{"formula": "gas-phase dissociative electron attachment e⁻ + AlH(OMe) → AlH + OCH3⁻", "xc": "PBE0-D3(BJ)//ωB97X-D3(BJ)", "remark": "not checked against measurements", "thermochemical threshold energy at 0 K [eV]": 2.00}
{"formula": "the gas-phase dissociative ionization e⁻ + InHMeCl → InHMe⁺ + Cl + 2 e⁻", "xc": "r2SCAN-D4//ωB97X-D3(BJ)", "remark": "not checked against measurements", "thermochemical threshold energy at 0 K [eV]": 10.55}
{"formula": "electron-attachment-induced fragmentation of vapor-phase VO2Br into VOBr⁻ and neutral O", "xc": "r2SCAN-D4//ωB97X-D3(BJ)", "remark": "not checked against measurements", "thermochemical threshold energy at 0 K [eV]": 3.98}
{"formula": "dissociative electron ionisation of an isolated (COF)2 molecule into OCFCO⁺, atomic fluorine and 2 outgoing electrons", "case": "parent molecule: oxalyl fluoride", "xc": "ωB97M-V//ωB97X-D3(BJ)", "thermochemical threshold energy at 0 K [eV]": 13.72}
{"formula": "the gas-phase dissociative ionization e⁻ + Ga(dmae) → Ga⁺ + dmae + 2 e⁻", "case": "dmae: 2-dimethylaminoethoxo", "xc": "ωB97M-V//ωB97X-D3(BJ)", "remark": "not checked against measurements", "thermochemical threshold energy at 0 K [eV]": 10.30}
{"formula": "dissociative electron ionisation of an isolated NClBr2 molecule into NClBr⁺, atomic bromine and 2 outgoing electrons", "xc": "CCSD(T)//ωB97X-D3(BJ)", "remark": "not checked against measurements", "thermochemical threshold energy at 0 K [eV]": 10.86}
{"formula": "the gas-phase ion-pair formation e⁻ + C2F3I → CFICF⁺ (rearranged) + F⁻ + e⁻", "case": "parent molecule: trifluoroiodoethylene", "xc": "r2SCAN-D4//ωB97X-D3(BJ)", "remark": "not checked against measurements", "thermochemical threshold energy at 0 K [eV]": 10.97}
{"formula": "the gas-phase dissociative ionization e⁻ + SnH(NH2)2 → Sn(NH2)2 + H⁺ + 2 e⁻", "xc": "PBE0-D3(BJ)//ωB97X-D3(BJ)", "remark": "not checked against measurements", "thermochemical threshold energy at 0 K [eV]": 14.71}
{"formula": "gas-phase DEA channel InH(NH2) + e⁻ → InH + NH2⁻", "xc": "ωB97M-V//ωB97X-D3(BJ)", "remark": "not checked against measurements", "thermochemical threshold energy at 0 K [eV]": 0.98}
{"formula": "NCO⁺ + SiCl2 + 2e⁻ fragmentation channel of gas-phase SiCl2(NCO) under electron impact", "xc": "CCSD(T)//ωB97X-D3(BJ)", "remark": "not checked against measurements", "thermochemical threshold energy at 0 K [eV]": 14.81}
{"formula": "gas-phase dissociative ionization e⁻ + PCl2(NEtMe) → PCl(NEtMe) + Cl⁺ + 2 e⁻", "xc": "r2SCAN-D4//ωB97X-D3(BJ)", "remark": "not checked against measurements", "thermochemical threshold energy at 0 K [eV]": 16.48}
{"formula": "the gas-phase ion-pair formation e⁻ + AlCl3(py) → AlCl3⁻ + pyridine⁺ + e⁻", "case": "py: pyridine", "xc": "B2GP-PLYP-D3(BJ)//ωB97X-D3(BJ)", "remark": "not checked against measurements", "thermochemical threshold energy at 0 K [eV]": 9.61}